Calculations on XA-type Fe2CoSi with revTPSS yield a heat of formation of -0.46 eV/atom. With HSE06, we obtain for Mg2GeZn2O5 (R3m) (on the lattice of Mg2CdZn2O5) a calculated band gap of 1.40 eV.